Within LAK ΔSCF on r2SCAN geometries, an O atom (of a hydroxyl; neighbours Zn at 2.01 Å (which has 4 O), Zn at 2.10 Å (4 O), Zn at 2.19 Å (4 O); H at 0.988 Å; 0.99 Å from the defect) at interstitial H (charge -1; as a hydroxyl; nearest metals Zn at 2.4 Å, Zn at 2.5 Å, Zn at 2.6 Å, In at 3.1 Å and Ga at 3.3 Å) in underdense amorphous InGaZnO4 of density 5.24 g/cm³ (remark: a learned potential made the glass; metals trap two of the electrons, and in HSE06 such forms are almost never as stable as charge +1; includes a lasting rearrangement of the glass; without the cell's charged background, about 0.2 eV higher per unit of positive charge) is found to have a ΔEB(O 1s) with respect to the pristine-film O average of 1.06 eV.